Computed values

formula & space group & method & remark & result \\
\hline
HfNbSe3Te & #156 & rVV10 & - & atomic volume 25.5 Å3/atom \\
AgAu6In2 & C2/m & DFT-LDA & doubtful: it includes the strain energy of another functional's geometry & ΔEf -0.11 eV atom⁻¹ \\
CuGeF6 & #163 & DFT (PBEsol) & - & maximum local spin moment 0.775 μB \\
HfZrV2Se8 & P2/m & rev-vdW-DF2 & - & net magnetization 0.18 μB per atom \\